Computed values

compound, space group, theory, remark, result
AgNiLa2C, "P4/mmm, no. 123", r2SCAN, -, "ε1 at 633 nm -0.02; optical dielectric constant (imaginary part, 633 nm) 13"
Ca2IrB, R3m, r2SCAN+rVV10, -, reflectance trough wavelength 520 nm; dip reflectance 30 %
KDySiSe4, P21, r2SCAN+rVV10, -, V/N 27 Å3/atom
Hf2ZrNiPd3As4, Pm, r2SCAN, -, Fermi-level density of states g(EF) in the presence of SOC 0.09 per eV per atom
Ti2V4Zn3N3, C2/c, r2SCAN, -, average Bader volume of Ti 10.6 Å³; average Bader volume of V 9.9 Å³; average Bader volume of Zn 17.1 Å³; average Bader volume of N 10.0 Å³
HgCo(SCN)4, I-4, r2SCAN, -, effective mass of electrons 5.90 mₑ
MnPd2Ag, P4/mmm, r2SCAN, -, absolute value of the nuclear quadrupole coupling constant of palladium 74.3 MHz; highest Pd NQR frequency 21.2 MHz; zz component of the Ag electric-field-gradient tensor in its principal axis system -3.18 ×10²¹ V/m²; asymmetry parameter η of the Ag EFG tensor 0.00
MoTa4Se10, "Cm, no. 8", r2SCAN+rVV10, -, Fermi-level density of states g(EF) in the presence of SOC 0.24 per eV per atom
In2Cs3Br9, "P63/mmc, no. 194", r2SCAN+rVV10, -, zz component of the In electric-field-gradient tensor in its principal axis system 4.44 ×10²¹ V/m²; asymmetry parameter η of the In EFG tensor 0.00; absolute value of the nuclear quadrupole coupling constant of indium 83.0 MHz; highest In NQR frequency 13.8 MHz
NaSr2NpTe4, P2/m, r2SCAN+rVV10, -, absolute value of the spin moment μS at the Np site (SOC included) 3.72 Bohr magnetons
C16H16N2O3, "P-1, no. 2", r2SCAN+rVV10, -, electron occupation of the 2p subshell per nitrogen atom 3.3; mean energy of the filled nitrogen 2p states measured from the valence band edge -5.56 eV
Cu3Mg2Sc2, "R-3m, no. 166", r2SCAN, -, electron occupation of the 3d subshell per scandium atom 2.1; centre of gravity of the occupied Sc 3d states with respect to the Fermi energy -1.92 eV; electron occupation of the 3d subshell per copper atom 9.7; centre of gravity of the occupied Cu 3d states with respect to the Fermi energy -3.48 eV
Ga2Fe7Y3, "R-3m, no. 166", r2SCAN, -, average Y Bader charge 1.51 e; average Fe Bader charge -0.50 e; average Ga Bader charge -0.52 e
Pu3SrTl2O12, "C2/m, no. 12", r2SCAN, -, E_f -2.3 eV atom⁻¹
IrNiCoFe, "Pmmm, no. 47", r2SCAN, -, average Bader volume of Fe 9.9 Å³; average Bader volume of Co 10.4 Å³; average Bader volume of Ni 10.8 Å³; average Bader volume of Ir 17.2 Å³
Ni2WSi3, "Pmc21, no. 26", r2SCAN, -, CIELAB lightness L* 74; CIELAB red-green coordinate a* 0.00; b* value 3; CIELAB chroma C* 3
Al5MnHf, "P4/mmm, no. 123", r2SCAN, -, intensity reflection coefficient at 450 nm 50 %; intensity reflection coefficient at 550 nm 54 %; intensity reflection coefficient at 633 nm 58 %; intensity reflection coefficient at 650 nm 59 %
AlGa2Ni3, "P4/mmm, no. 123", r2SCAN, -, resistivity–mean free path product along the worst axis 8.48 ×10⁻¹⁶ Ω m²
P2Te4O13, "P21/c, no. 14", r2SCAN+rVV10, -, conduction-band effective mass at 2° from the a axis 3.0 mₑ; electron effective mass along b 8.8 mₑ; electron m* at 2° relative to the a–b plane normal 15 mₑ
BiCaO3, "R-3, no. 148", r2SCAN, -, V/N 15 Å3/atom
C3H4KN9O3, P-1, r2SCAN+rVV10, -, me*[100] 37 mₑ
YNi2Ga3, P6/mmm, r2SCAN, "metallic, and in good metals electrons carry most of the heat", B/G ratio 1.68; longitudinal acoustic velocity 5.52 km/s; transverse wave speed cT 3.18 km/s; mean acoustic wave velocity 3.53 km/s; ΘD 423 K; κ_min 1.1 W m⁻¹ K⁻¹
BaAg2O2, I41/amd, r2SCAN, -, elastic shear modulus 21.1 GPa; modulus of elasticity in tension 57.3 GPa; Poisson coefficient 0.36; crystallographic density Dx 6.90 g/cm3; B 59.1 GPa; universal anisotropy index (5G_V/GR + KV/KR − 6) 0.87
Zn4NiMg, "Pmma, no. 51", r2SCAN, -, Im ε_inter at ħω = 3 eV 16; Im ε_inter at ħω = 5 eV 4.3
Ga2Ag6Mg, "C2/m, no. 12", r2SCAN, -, V/N 17 Å3/atom
CeHBrCl, "P-6m2, no. 187", r2SCAN+rVV10 shifted to the HSE06 gap, -, zero-frequency electronic refractive index 1.85; ε∞ 3.41; index of refraction n for 589 nm light 1.87; Δn (long-wavelength limit) 0.097; birefringence at 589 nm 0.108; V-number 45
K2OsBr6, I4/mmm, r2SCAN+rVV10, -, "∂Eg/∂p -47.7 meV/GPa; computed hydrostatic deformation potential of the gap (dE_g/dlnV) 0.93 eV; computed aV (lowest direct gap) 0.51 eV; relative change in magnetic moment per unit volumetric strain, (dM/M)/(dV/V) 0.30; B 19.5 GPa"
CdKICl2, "Cmcm, no. 63", HSE06, -, computed smallest direct gap 3.66 eV; computed band gap with SOC 3.39 eV; computed min. direct gap (incl. SOC) 3.43 eV
Na3Cu2SbO6, C2/m, r2SCAN+U, -, average Na Bader charge 0.87 e; average Cu Bader charge 1.16 e; average Sb Bader charge 2.97 e; average O Bader charge -1.32 e
Ba2ScGeO6, Fm-3m, r2SCAN, -, C11 257 GPa; C12 103 GPa; C44 84.1 GPa
paraelectric SbSI, -, r2SCAN+rVV10, -, C44 22.3 GPa; C55 6.1 GPa; C66 9.1 GPa
Ga2Rh5Ca2Sb, "P4/mbm, no. 127", r2SCAN, -, calcium 3d density of states at the Fermi energy per eV per calcium atom 0.13; rhodium 4d density of states at the Fermi energy per eV per rhodium atom 0.45; gallium 4s density of states at the Fermi energy per eV per gallium atom 0.021; gallium 4p density of states at the Fermi energy per eV per gallium atom 0.23; antimony 5s density of states at the Fermi energy per eV per antimony atom 0.059; antimony 5p density of states at the Fermi energy per eV per antimony atom 0.28